{"formula": "ordered Ge0.5Si0.5O2", "sg": "#14", "case": "+1% uniaxial strain along [010]", "xc": "PET-OMAD-S (machine-learned potential)", "ΔE vs. the undeformed cell [meV atom⁻¹]": 0.689, "applied uniaxial stress (σ > 0 for tension) [GPa]": 2.568}
{"formula": "Na2H2SbCl", "sg": "#6", "case": "at 2 GPa", "xc": "PET-MAD-S 1.6 (machine-learned potential)", "volume per atom [A^3/atom]": 19.0}